Simulation summary

Calculations on an F atom (bonded to C; one of 6 alike) of intact adsorbed hexafluoroacetylacetone (enol) on fluorinated wurtzite ZnO(10-10) with 11.9 F per nm² (surface coverage 0.75 nm⁻²) with HSE06 ΔSCF on r²SCAN+rVV10 geometries (remark: not checked against measurements; the surface is metastable, as it has a lower form; at best metastable, as a reacted form is lower; a bond of the surface opens) yield a core-level F 1s binding-energy shift relative to F bonded to C in gaseous Hhfac, a mean over 6 such atoms of 0.21 eV. With r²SCAN ΔSCF, we obtain for the Li_Ga-F_i associate in wurtzite gallium(III) nitride (charge -1, atom: F with 1 N at 1.49 Å and 1 Li at 1.75 Å, part of the defect) (remark: such values missed their lab check, which had only other elements) a F 1s binding energy minus that of fluorine substituting for nitrogen in charge state +2 of -1.64 eV, an initial-state F 1s binding-energy shift with respect to the F_N defect with charge +2 of -1.53 eV and a final-state contribution to the F 1s core-level shift relative to F on the N site in charge state +2 of -0.11 eV. Calculations on an F atom (bonded to W; F-W 1.87 Å) of intact adsorbed WF6 on clean (110) surface of tungsten (surface coverage 0.88 nm⁻²) with PBEsol ΔSCF on r²SCAN+rVV10 geometries (remark: not checked against measurements; at best metastable, as a reacted form is lower; a charge-transfer final state, so the main line may lie higher) yield a BE(F 1s) + Φ(adsorbate-free surface) − BE(F 1s, F bonded to W in WF6 gas) of -4.43 eV. Calculations on an F atom (bonded to Ga of the surface) of reacted hexafluorobutadiene (split into F (on Ga) and C4F5 (on Ga and O)) on bare β-Ga2O3(010) (coverage 0.73 per nm²) with PBEsol ΔSCF on r²SCAN+rVV10 geometries (remark: not checked against measurements; the surface is metastable, as it has a lower form; other products may be lower) yield a F 1s core-electron binding-energy shift relative to molecular C4F6 in the gas phase, F bound to C at 1.31 Å of -4.88 eV. Calculations on an F atom (bonded to C, and to Ti of the surface) of intact adsorbed hexafluoroacetylacetone (enol) on clean C54-TiSi2(001) (surface coverage 0.64 nm⁻²) with PBEsol ΔSCF on r²SCAN+rVV10 geometries (remark: not checked against measurements; the thin slab distorts; the surface is metastable, as it has a lower form) yield a core-level F 1s binding-energy shift (relative to F bonded to C in gaseous Hhfac, a mean over 3 such atoms, after adding the adsorbate-free surface's work function) of -2.42 eV. With PBEsol ΔSCF on r²SCAN+rVV10 geometries, we obtain for an F atom (in FS; bonded to S) of reacted SF4 (split into FS (on Ti) and 3 × F (on Ti)) on bare TiN(100) (coverage 0.86 per nm²) (remark: not checked against measurements; other products may be lower) a ΔEB(F 1s) + Φ(adsorbate-free surface), relative to the average over 4 F bonded to S in gaseous SF4 of -6.33 eV. With HSE06 ΔSCF on r²SCAN+rVV10 geometries, we obtain for an F atom (bonded to C, and to Hf of the surface) of intact adsorbed CHF3 on fluorinated monoclinic HfO2(001) with 7.6 × 10¹⁴ bridging F atoms/cm² (surface coverage 0.95 nm⁻²) (remark: not checked against measurements; one of several forms of this termination; the surface is metastable, as it has a lower form) a F 1s XPS chemical shift referenced to the F atom bonded to C in the free CHF3 molecule of -0.66 eV. Calculations on an F atom (bonded to Al of the surface) of reacted CF2 (split into CF (on Al and O) and F (on Al)) on bare amorphous Al2O3 (coverage 0.90 per nm²) with HSE06 ΔSCF on r²SCAN+rVV10 geometries (remark: not checked against measurements; one small patch, and a learned potential made the glass; other products may be lower) yield a F 1s XPS chemical shift referenced to the F atom bonded to C in the free CF2 molecule of -5.29 eV. With r²SCAN ΔSCF on r²SCAN+rVV10 geometries, we obtain for an F atom (in F6W; bonded to W; one of 4 alike) of reacted WF6 (turned into F6OW (with O from the slab, on Al)) on AlN(10-10), with one OH on each top Al and one H on each top N (coverage 1.08 per nm²) (remark: not checked against measurements; the surface is metastable, as it has a lower form; other products may be lower) a F 1s XPS chemical shift referenced to the F atom bonded to W in the free WF6 molecule of -2.97 eV, an initial-state component of the F 1s binding energy shift with respect to F bound to W in gaseous WF6 of -1.92 eV and a final-state effect on the F 1s core-electron binding energy shift from F bonded to W in gaseous WF6 of -1.05 eV. With r²SCAN ΔSCF on r²SCAN+rVV10 geometries, we obtain for an F atom (bonded to Al of the surface) of reacted ClF3 (split into Cl (on Al) and 3 × F (on Al)) on clean (111) surface of aluminum (surface coverage 0.91 nm⁻²) (remark: not checked against measurements; other products may be lower) a ΔEB(F 1s) + Φ(adsorbate-free surface), relative to the average over 3 F bonded to Cl in gaseous ClF3 of -4.30 eV, an initial-state part of the F 1s shift (relative to F bonded to Cl in gaseous ClF3, a mean over 3 such atoms, after adding the adsorbate-free surface's work function) of -3.24 eV and a final-state (screening) part of the F 1s shift (relative to F bonded to Cl in gaseous ClF3, a mean over 3 such atoms, after adding the adsorbate-free surface's work function) of -1.06 eV. Calculations on an F atom (in C2HF3O2; bonded to C; one of 3 alike) of reacted CF3COOH (turned into C3H4F3O2 (with CH3 from the slab, on Si)) on amorphous SiO2 with surface densities of 2.1 OSi(CH3)3 and 2.1 OH per nm² (surface coverage 0.69 nm⁻²) with r²SCAN ΔSCF on r²SCAN+rVV10 geometries (remark: not checked against measurements; one small patch, and a learned potential made the glass; the surface is metastable, as it has a lower form; other products may be lower) yield a F 1s XPS chemical shift referenced to the F atom bonded to C in the free CF3COOH molecule of -1.61 eV, an initial-state component of the F 1s binding energy shift with respect to F bound to C in gaseous CF3COOH of -0.93 eV and a final-state effect on the F 1s core-electron binding energy shift from F bonded to C in gaseous CF3COOH of -0.68 eV. With PBEsol ΔSCF on r²SCAN geometries, we obtain for the F_O-La_Zr associate in ZrSiO4 (zirconium orthosilicate) (No. 141) (charge 0, atom: F with 1 Si at 1.65 Å, 1 La at 2.41 Å and 1 Zr at 2.46 Å, part of the defect) (remark: such values missed their lab check, which had only other elements) a F 1s binding energy minus that of fluorine substituting for oxygen in charge state +1 of -0.31 eV. With r²SCAN ΔSCF on r²SCAN+rVV10 geometries, we obtain for an F atom (bonded to 3 In of the surface) of reacted MoF6 (split into F5MoO (with O from the slab, on In) and F (on In)) on bixbyite In2O3 exposing an adsorbate-free (111) plane (surface coverage 0.56 nm⁻²) (remark: not checked against measurements; other products may be lower) a F 1s XPS chemical shift referenced to the F atom bonded to Mo in the free MoF6 molecule of -3.49 eV, an initial-state component of the F 1s binding energy shift with respect to F bound to Mo in gaseous MoF6 of -2.20 eV and a final-state effect on the F 1s core-electron binding energy shift from F bonded to Mo in gaseous MoF6 of -1.29 eV. With HSE06 ΔSCF on r²SCAN+rVV10 geometries, we obtain for an F atom (bonded to Si of the surface) of adsorbed atomic F on Si(100)-(2×1), with one H on each dimer atom (coverage 0.85 per nm²) (remark: not checked against measurements; a bond of the surface opens) a F 1s XPS chemical shift referenced to the F atom bonded to H in the free HF molecule of -4.20 eV. With PBEsol ΔSCF on r²SCAN+rVV10 geometries, we obtain for an F atom (in F5W; bonded to W, and to Si of the surface) of reacted WF6 (split into F5W (on Ge and Si) and F (on Si)) on bare Si0.5Ge0.5(100) in the p(2×2) buckled-dimer reconstruction (surface coverage 0.82 nm⁻²) (remark: not checked against measurements; one random arrangement of the alloy; other products may be lower; less sure, as electrons probably drifted into a level that the hole pulls down) a F 1s XPS chemical shift referenced to the F atom bonded to W in the free WF6 molecule of -2.39 eV. Calculations on the F_C-Sc_Si associate in 4H-silicon carbide (4H polytype, charge 0, on the C site with 4 Si at 1.89 Å and the Si site with 4 C at 1.89 to 1.90 Å, atom: F with 1 Si at 1.64 Å and 1 Sc at 2.01 Å, part of the defect) with HSE06 ΔSCF on r²SCAN geometries (remark: such values missed their lab check, which had only other elements) yield a F 1s binding energy minus that of fluorine substituting for carbon in charge state +1 of -0.59 eV. With r²SCAN ΔSCF on r²SCAN+rVV10 geometries, we obtain for an F atom (in F3S, which has no bond to the surface; bonded to S; F-S 1.57 Å; one of 2 alike) of reacted SF6 (split into F3S (with no bond to the surface) and 3 × F (on Ga)) on bare GaAs(110) (coverage 0.74 per nm²) (remark: not checked against measurements; other products may be lower; less sure, as electrons probably drifted into a level that the hole pulls down) a F 1s XPS chemical shift referenced to the F atom bonded to S in the free SF6 molecule of -1.83 eV and a final-state effect on the F 1s core-electron binding energy shift from F bonded to S in gaseous SF6 of -2.73 eV. With HSE06 ΔSCF on r²SCAN+rVV10 geometries, we obtain for an F atom (bonded to 3 La of the surface; F-surface La 2.38 to 2.65 Å) of reacted hexafluorobutadiene (split into 3 × F (on La) and C4F3 (on La and O)) on bare hexagonal La2O3(0001) (coverage 0.83 per nm²) (remark: not checked against measurements; other products may be lower; a little less sure, as it converged slowly) a F 1s core-electron binding-energy shift relative to molecular C4F6 in the gas phase, F bound to C at 1.31 Å of -5.97 eV. With HSE06 ΔSCF on r²SCAN geometries, we obtain for the Na_Ca-F_i associate in cubic calcium fluoride (charge 0, atom: F with 3 Ca at 2.30 to 2.32 Å, 1 Na at 2.50 Å and 1 F at 2.89 Å, 2.5 Å from the defect) (remark: such values missed their lab check, which had only other elements) a ΔEB(F 1s) relative to the perfect crystal of -0.40 eV. With r²SCAN ΔSCF on r²SCAN+rVV10 geometries, we obtain for an F atom (bonded to Ti, and to Ru of the surface; F-Ti 1.93 Å, F-surface Ru 2.19 Å; one of 2 alike) of intact adsorbed TiF4 on clean (0001) surface of ruthenium (surface coverage 0.99 nm⁻²) (remark: not checked against measurements) a BE(F 1s) + Φ(adsorbate-free surface) − BE(F 1s, F bonded to Ti in TiF4 gas) of -4.04 eV, a F 1s BE shift, initial-state part (adsorbate-free surface WF added, reference: F bonded to Ti in gas-phase TiF4) of -1.00 eV and a F 1s BE shift due to final-state effects, referenced to F bound to Ti in TiF4 vapor (WF of the adsorbate-free surface added to the BE) of -3.04 eV. With r²SCAN ΔSCF on r²SCAN+rVV10 geometries, we obtain for an F atom (bonded to W; one of 3 alike) of intact adsorbed WF6 on OH-terminated m-ZrO2(-111) (4.5 bridging OH nm⁻²) (surface coverage 0.75 nm⁻²) (remark: not checked against measurements; a bond of the surface opens; less sure, as electrons probably drifted into a level that the hole pulls down) a F 1s XPS chemical shift referenced to the F atom bonded to W in the free WF6 molecule of -3.50 eV and a final-state effect on the F 1s core-electron binding energy shift from F bonded to W in gaseous WF6 of -1.48 eV. With HSE06 ΔSCF on r²SCAN geometries, we obtain for the F_S-Nb_Mo associate in 2H-molybdenum(IV) sulfide (No. 194) (2H polytype, at the measured lattice, charge 0, atom: F with 2 Mo at 2.21 Å, 1 Nb at 2.22 Å and 1 S at 2.82 Å, part of the defect) (remark: such values missed their lab check, which had only other elements) a F 1s binding energy minus that of fluorine substituting for sulfur in charge state -1 of 2.31 eV. With HSE06 ΔSCF on r²SCAN+rVV10 geometries, we obtain for an F atom (in F5W; bonded to W; F-W 1.90 Å; one of 4 alike) of the adsorbed product of the step WF6 → WF5* + F* on clean InP(110) slab (surface coverage 0.68 nm⁻²) (remark: not checked against measurements; the product may have lower forms; less sure, as electrons probably drifted into a level that the hole pulls down) a F 1s XPS chemical shift referenced to the F atom bonded to W in the free WF6 molecule of -3.19 eV.